Relaxed structures from a DFT study of these cases:
- the reaction La(CF3COO)2* + Cl* + CF3COOH(g) → La(CF3COO)3* + HCl(g) at a top La atom (originally bonded to 8 Cl) on LaCl3(10-10)
- the reaction La(CF3COO)3* → La vacancy + La(CF3COO)3(g) at a top La atom (originally bonded to 8 Cl) on LaCl3(10-10)
- the reaction La* + 3 Cl* → La vacancy + LaCl3(g) at a top La atom (originally bonded to 8 Cl) on LaCl3(10-10)
- the reaction La* + 3 Cl* + 3 CF3COOH(g) → La vacancy + La(CF3COO)3(g) + 3 HCl(g) at a top La atom (originally bonded to 8 Cl) on LaCl3(10-10)
- the etch reaction LaCl3(s) + 3 CF3COOH(g) → La(CF3COO)3(g) + 3 HCl(g) of bulk LaCl3 (P63/m)
- a top La atom (originally bonded to 8 Cl) carrying 2 CF3COO (the surface has 2 Cl fewer) on LaCl3(10-10)
- a top La atom (originally bonded to 8 Cl) carrying 3 CF3COO (the surface has 3 Cl fewer) on LaCl3(10-10)

They can include metastable forms and reference structures, such as a clean host or a free molecule. Learned potentials proposed many of the starting structures, and made any amorphous part.

A slab (6 C, 69 Cl, 9 F, 24 La and 6 O atoms), relaxed in r2SCAN+rVV10 with the first 24 atoms held:
114
Lattice="14.9225 0 0 7.4612 13.1115 0 0 0 32.5" pbc="T T F"
Cl 4.605 1.092 6.001
Cl 12.065 1.092 6
Cl 4.604 5.463 6
Cl 12.065 5.463 6
Cl 12.065 9.834 6
Cl 19.526 9.833 6.001
Cl 1.692 1.092 7.381
Cl 9.152 1.092 7.381
Cl 9.153 5.463 7.381
Cl 16.614 5.463 7.381
Cl 9.153 9.833 7.381
Cl 16.614 9.833 7.381
La 3.735 3.277 7.649
La 11.196 3.277 7.649
La 11.196 7.648 7.649
La 18.657 7.647 7.649
La 11.196 12.018 7.649
La 18.657 12.018 7.649
Cl 6.613 3.278 7.957
Cl 14.074 3.277 7.956
Cl 6.613 7.648 7.957
Cl 14.074 7.648 7.956
Cl 14.074 12.018 7.957
Cl 21.535 12.018 7.956
Cl 4.503 1.089 9.485
Cl 11.953 1.094 9.48
Cl 4.501 5.458 9.489
Cl 11.955 5.47 9.481
Cl 11.961 9.84 9.485
Cl 19.415 9.827 9.479
La 7.442 1.091 9.773
La 14.879 1.088 9.765
La 7.43 5.464 9.778
La 14.887 5.463 9.759
La 7.419 9.834 9.774
La 14.896 9.837 9.767
Cl 1.93 3.27 9.968
Cl 9.403 3.283 9.971
Cl 16.859 7.645 9.968
Cl 9.391 7.655 9.981
Cl 9.385 12.017 9.975
Cl 16.869 12.017 9.971
Cl 6.313 3.26 11.385
Cl 13.724 3.288 11.361
Cl 6.271 7.649 11.4
Cl 13.747 7.662 11.369
Cl 13.784 12.027 11.386
Cl 21.159 12.006 11.381
Cl 1.11 1.083 12.464
Cl 8.695 1.092 12.493
Cl 16.071 5.447 12.451
Cl 8.637 5.468 12.492
Cl 16.117 9.817 12.476
Cl 8.556 9.866 12.488
Cl 12.923 1.124 13.799
Cl 12.947 5.506 13.821
Cl 5.559 1.076 13.873
Cl 5.528 5.406 13.852
Cl 12.995 9.87 13.861
Cl 20.412 9.814 14.011
La 7.509 3.264 14.098
La 14.886 3.287 14.067
La 14.935 7.646 14.061
La 7.442 7.653 14.109
La 7.385 12.041 14.098
La 15.004 12.012 14.095
Cl 2.927 3.212 14.306
Cl 10.371 7.769 14.321
Cl 10.367 12.056 14.332
Cl 17.853 7.551 14.367
Cl 10.385 3.322 14.537
Cl 17.902 11.897 14.496
Cl 0.778 1.111 15.885
Cl 8.347 1.062 15.926
Cl 15.706 5.407 15.855
Cl 8.306 5.488 15.92
Cl 15.723 9.797 15.933
Cl 8.236 9.927 15.918
La 11.267 1.048 16.182
La 3.708 1.075 16.163
La 3.699 5.321 16.156
La 11.194 5.67 16.168
La 11.16 9.925 16.17
O 20.712 12.348 16.216
La 18.571 9.528 16.375
Cl 5.774 3.225 16.48
Cl 13.102 3.357 16.49
Cl 5.728 7.464 16.498
Cl 13.224 7.716 16.458
Cl 13.233 12.038 16.468
C 20.708 11.739 17.331
O 20.479 10.542 17.525
O 18.126 12.289 17.595
Cl 2.815 3.186 17.832
Cl 10.276 7.862 17.824
Cl 17.694 7.284 17.895
Cl 10.316 12.069 17.852
O 10.464 2.27 18.069
O 10.576 4.5 18.117
F 13.008 0.755 18.363
O 17.592 10.35 18.524
C 17.581 11.585 18.501
C 10.387 3.38 18.633
C 20.995 12.618 18.575
F 7.375 12.76 18.77
F 15.873 13.097 19.093
C 16.853 12.354 19.626
F 20.435 12.13 19.669
C 10.027 3.352 20.14
F 10.253 0.056 20.248
F 8.902 2.655 20.33
F 16.322 11.53 20.52
F 9.855 4.575 20.628
F 11.018 2.758 20.82

A slab (6 C, 69 Cl, 9 F, 24 La and 6 O atoms), relaxed in r2SCAN+rVV10 with the first 24 atoms held:
114
Lattice="14.9225 0 0 7.4612 13.1115 0 0 0 32.5" pbc="T T F"
Cl 4.605 1.092 6.001
Cl 12.065 1.092 6
Cl 4.604 5.463 6
Cl 12.065 5.463 6
Cl 12.065 9.834 6
Cl 19.526 9.833 6.001
Cl 1.692 1.092 7.381
Cl 9.152 1.092 7.381
Cl 9.153 5.463 7.381
Cl 16.614 5.463 7.381
Cl 9.153 9.833 7.381
Cl 16.614 9.833 7.381
La 3.735 3.277 7.649
La 11.196 3.277 7.649
La 11.196 7.648 7.649
La 18.657 7.647 7.649
La 11.196 12.018 7.649
La 18.657 12.018 7.649
Cl 6.613 3.278 7.957
Cl 14.074 3.277 7.956
Cl 6.613 7.648 7.957
Cl 14.074 7.648 7.956
Cl 14.074 12.018 7.957
Cl 21.535 12.018 7.956
Cl 4.503 1.097 9.485
Cl 11.953 1.09 9.478
Cl 4.503 5.456 9.486
Cl 11.955 5.467 9.481
Cl 11.956 9.84 9.483
Cl 19.419 9.827 9.488
La 7.439 1.099 9.771
La 14.878 1.091 9.776
La 7.44 5.458 9.777
La 14.883 5.458 9.763
La 7.422 9.835 9.775
La 14.89 9.835 9.754
Cl 1.924 3.27 9.974
Cl 9.409 3.278 9.967
Cl 16.856 7.64 9.965
Cl 9.398 7.65 9.977
Cl 9.386 12.027 9.979
Cl 16.862 12.02 9.969
Cl 6.322 3.273 11.394
Cl 13.701 3.273 11.383
Cl 6.303 7.623 11.389
Cl 13.745 7.663 11.359
Cl 13.76 12.036 11.366
Cl 21.172 12.025 11.399
Cl 16.097 9.822 12.444
Cl 1.083 1.114 12.497
Cl 8.68 1.103 12.493
Cl 8.687 5.43 12.502
Cl 16.056 5.439 12.456
Cl 8.599 9.857 12.47
Cl 12.937 5.534 13.795
Cl 12.977 9.873 13.832
Cl 5.521 1.104 13.864
Cl 5.558 5.419 13.873
Cl 20.444 9.777 13.887
Cl 12.927 1.106 13.987
La 14.956 7.665 14.045
La 7.532 3.263 14.121
La 14.837 3.313 14.103
La 7.498 7.633 14.093
La 7.423 12.021 14.108
La 14.944 12.007 14.056
Cl 2.904 3.256 14.338
Cl 17.874 7.579 14.319
Cl 10.421 7.74 14.329
Cl 10.356 12.077 14.336
Cl 17.875 11.886 14.352
Cl 10.423 3.235 14.711
Cl 8.231 0.98 15.901
Cl 0.748 1.166 15.929
Cl 15.719 5.445 15.859
Cl 8.353 5.502 15.933
Cl 8.281 9.841 15.888
Cl 15.776 9.832 15.91
La 3.688 1.108 16.173
O 13.195 3.746 16.215
La 3.712 5.389 16.161
La 11.292 5.675 16.196
La 18.642 9.662 16.241
La 11.16 9.922 16.167
La 11.104 0.803 16.286
Cl 13.269 7.791 16.428
Cl 5.783 3.253 16.477
Cl 5.755 7.565 16.484
Cl 20.652 11.87 16.539
Cl 13.186 12.021 16.458
C 13.166 3.137 17.326
O 12.892 1.947 17.513
O 17.813 11.948 17.562
Cl 17.679 7.417 17.803
Cl 10.251 12.083 17.824
Cl 2.863 3.244 17.85
O 10.657 4.214 17.924
Cl 10.355 7.82 17.858
O 10.045 2.075 18.065
C 10.025 3.257 18.437
F 13.156 5.286 18.356
C 13.524 3.989 18.573
C 18.248 11.401 18.629
O 18.699 10.253 18.68
F 14.834 3.975 18.781
F 7.891 3.142 19.442
F 11.621 0.219 19.642
C 9.141 3.564 19.669
F 12.905 3.566 19.665
F 9.107 4.864 19.944
C 18.25 12.293 19.888
F 17.033 12.783 20.126
F 9.622 2.912 20.734
F 18.68 11.651 20.96

A slab (6 C, 69 Cl, 9 F, 24 La and 6 O atoms), relaxed in r2SCAN+rVV10 with the first 24 atoms held:
114
Lattice="14.9225 0 0 7.4612 13.1115 0 0 0 32.5" pbc="T T F"
Cl 4.605 1.092 6.001
Cl 12.065 1.092 6
Cl 4.604 5.463 6
Cl 12.065 5.463 6
Cl 12.065 9.834 6
Cl 19.526 9.833 6.001
Cl 1.692 1.092 7.381
Cl 9.152 1.092 7.381
Cl 9.153 5.463 7.381
Cl 16.614 5.463 7.381
Cl 9.153 9.833 7.381
Cl 16.614 9.833 7.381
La 3.735 3.277 7.649
La 11.196 3.277 7.649
La 11.196 7.648 7.649
La 18.657 7.647 7.649
La 11.196 12.018 7.649
La 18.657 12.018 7.649
Cl 6.613 3.278 7.957
Cl 14.074 3.277 7.956
Cl 6.613 7.648 7.957
Cl 14.074 7.648 7.956
Cl 14.074 12.018 7.957
Cl 21.535 12.018 7.956
Cl 4.502 1.096 9.484
Cl 11.954 1.09 9.478
Cl 4.503 5.456 9.486
Cl 11.955 5.467 9.481
Cl 11.956 9.84 9.483
Cl 19.419 9.827 9.488
La 7.439 1.099 9.771
La 14.878 1.092 9.777
La 7.44 5.458 9.777
La 14.882 5.458 9.764
La 7.422 9.835 9.775
La 14.89 9.835 9.754
Cl 1.924 3.27 9.974
Cl 9.41 3.277 9.966
Cl 16.856 7.639 9.965
Cl 9.398 7.651 9.976
Cl 9.386 12.028 9.979
Cl 16.863 12.02 9.969
Cl 6.323 3.273 11.393
Cl 13.7 3.273 11.384
Cl 6.303 7.623 11.388
Cl 13.745 7.663 11.358
Cl 13.76 12.037 11.366
Cl 21.172 12.025 11.399
Cl 16.099 9.821 12.444
Cl 1.082 1.115 12.498
Cl 8.681 1.104 12.492
Cl 8.688 5.43 12.498
Cl 16.057 5.438 12.456
Cl 8.599 9.858 12.469
Cl 12.936 5.535 13.795
Cl 12.978 9.873 13.831
Cl 5.522 1.106 13.866
Cl 5.559 5.418 13.872
Cl 20.444 9.777 13.888
Cl 12.926 1.105 13.991
La 14.956 7.664 14.044
La 7.534 3.264 14.12
La 14.835 3.314 14.107
La 7.499 7.633 14.091
La 7.423 12.021 14.109
La 14.944 12.006 14.055
Cl 2.904 3.255 14.342
Cl 17.876 7.578 14.319
Cl 10.423 7.741 14.327
Cl 10.356 12.079 14.336
Cl 17.875 11.886 14.354
Cl 10.424 3.232 14.718
Cl 8.232 0.977 15.898
Cl 0.749 1.166 15.931
Cl 15.72 5.447 15.859
Cl 8.355 5.504 15.923
Cl 8.281 9.841 15.887
Cl 15.775 9.83 15.907
La 3.689 1.108 16.175
O 13.199 3.743 16.211
La 3.714 5.391 16.162
La 11.291 5.677 16.199
La 18.642 9.66 16.24
La 11.16 9.922 16.166
La 11.105 0.801 16.292
Cl 13.268 7.793 16.428
Cl 5.792 3.255 16.482
Cl 5.757 7.564 16.486
Cl 20.652 11.868 16.541
Cl 13.187 12.02 16.457
C 13.168 3.137 17.324
O 12.891 1.948 17.514
O 17.81 11.937 17.561
Cl 17.678 7.417 17.802
Cl 10.252 12.084 17.824
Cl 2.869 3.246 17.852
O 10.655 4.22 17.925
Cl 10.352 7.822 17.856
O 10.029 2.085 18.062
F 13.161 5.289 18.347
C 9.991 3.27 18.416
C 13.527 3.992 18.568
C 18.258 11.397 18.625
O 18.708 10.249 18.68
F 14.84 3.977 18.771
F 8.426 4.784 19.359
F 11.647 0.228 19.596
C 9.071 3.641 19.605
F 12.912 3.573 19.662
F 8.176 2.688 19.845
C 18.284 12.302 19.875
F 17.073 12.794 20.135
F 9.826 3.806 20.701
F 18.741 11.674 20.944

A slab (6 C, 69 Cl, 9 F, 24 La and 6 O atoms), relaxed in r2SCAN+rVV10 with the first 24 atoms held:
114
Lattice="14.9225 0 0 7.4612 13.1115 0 0 0 32.5" pbc="T T F"
Cl 4.605 1.092 6.001
Cl 12.065 1.092 6
Cl 4.604 5.463 6
Cl 12.065 5.463 6
Cl 12.065 9.834 6
Cl 19.526 9.833 6.001
Cl 1.692 1.092 7.381
Cl 9.152 1.092 7.381
Cl 9.153 5.463 7.381
Cl 16.614 5.463 7.381
Cl 9.153 9.833 7.381
Cl 16.614 9.833 7.381
La 3.735 3.277 7.649
La 11.196 3.277 7.649
La 11.196 7.648 7.649
La 18.657 7.647 7.649
La 11.196 12.018 7.649
La 18.657 12.018 7.649
Cl 6.613 3.278 7.957
Cl 14.074 3.277 7.956
Cl 6.613 7.648 7.957
Cl 14.074 7.648 7.956
Cl 14.074 12.018 7.957
Cl 21.535 12.018 7.956
Cl 4.502 1.097 9.484
Cl 11.954 1.09 9.478
Cl 4.503 5.456 9.486
Cl 11.955 5.467 9.481
Cl 11.956 9.84 9.483
Cl 19.419 9.827 9.488
La 7.439 1.099 9.772
La 14.878 1.092 9.777
La 7.44 5.457 9.777
La 14.882 5.458 9.764
La 7.422 9.835 9.775
La 14.89 9.835 9.755
Cl 1.924 3.27 9.974
Cl 9.409 3.277 9.966
Cl 16.857 7.639 9.965
Cl 9.398 7.651 9.976
Cl 9.386 12.028 9.979
Cl 16.863 12.02 9.969
Cl 6.323 3.272 11.393
Cl 13.7 3.273 11.383
Cl 6.303 7.623 11.387
Cl 13.745 7.663 11.358
Cl 13.759 12.036 11.366
Cl 21.172 12.026 11.399
Cl 16.099 9.822 12.443
Cl 1.082 1.115 12.498
Cl 8.68 1.103 12.492
Cl 8.689 5.429 12.498
Cl 16.056 5.437 12.456
Cl 8.599 9.858 12.469
Cl 12.936 5.535 13.795
Cl 12.978 9.873 13.831
Cl 5.523 1.105 13.866
Cl 5.56 5.417 13.872
Cl 20.444 9.777 13.887
Cl 12.926 1.106 13.993
La 14.956 7.664 14.045
La 7.535 3.263 14.12
La 14.835 3.314 14.107
La 7.5 7.633 14.09
La 7.423 12.022 14.108
La 14.944 12.006 14.056
Cl 2.905 3.255 14.341
Cl 17.876 7.578 14.318
Cl 10.423 7.742 14.327
Cl 10.356 12.078 14.336
Cl 17.876 11.887 14.357
Cl 10.424 3.229 14.719
Cl 8.233 0.976 15.901
Cl 0.749 1.167 15.931
Cl 15.721 5.448 15.859
Cl 8.355 5.504 15.921
Cl 8.282 9.84 15.886
Cl 15.775 9.829 15.907
La 3.689 1.108 16.174
O 13.199 3.745 16.211
La 3.714 5.391 16.161
La 11.29 5.676 16.199
La 18.643 9.66 16.24
La 11.159 9.922 16.167
La 11.106 0.799 16.295
Cl 13.268 7.792 16.428
Cl 5.792 3.254 16.482
Cl 5.757 7.563 16.485
Cl 20.656 11.87 16.539
Cl 13.187 12.019 16.459
C 13.169 3.139 17.324
O 12.891 1.95 17.513
O 17.817 11.93 17.564
Cl 17.678 7.418 17.802
Cl 10.252 12.084 17.823
Cl 2.869 3.246 17.852
O 10.652 4.22 17.925
Cl 10.352 7.821 17.857
O 10.029 2.084 18.065
F 13.157 5.29 18.348
C 9.996 3.268 18.423
C 13.528 3.994 18.568
C 18.273 11.392 18.627
O 18.726 10.245 18.68
F 14.84 3.983 18.769
F 8.367 4.728 19.335
F 11.65 0.234 19.587
C 9.091 3.642 19.622
F 12.915 3.573 19.663
F 8.264 2.65 19.94
C 18.302 12.298 19.875
F 17.088 12.776 20.148
F 9.862 3.915 20.684
F 18.777 11.677 20.94

A molecule (6 C, 9 F, 1 La and 6 O atoms), relaxed in r2SCAN+rVV10:
22
pbc="F F F"
La -0.021 0.003 -0.006
O -0.449 0.613 2.338
C -1.311 1.456 1.983
C -2.048 2.285 3.06
F -1.792 3.587 2.875
F -1.668 1.948 4.287
F -3.368 2.095 2.952
O -1.618 1.677 0.781
O 1.301 1.258 -1.637
C 2.377 0.933 -1.067
C 3.688 1.486 -1.671
F 3.687 2.823 -1.588
F 3.774 1.144 -2.962
F 4.758 1.022 -1.036
O 2.432 0.202 -0.045
O -0.29 -2.432 0.111
C -1.086 -2.42 -0.864
C -1.624 -3.772 -1.384
F -2.833 -3.634 -1.923
F -1.689 -4.674 -0.408
F -0.786 -4.229 -2.33
O -1.436 -1.371 -1.466
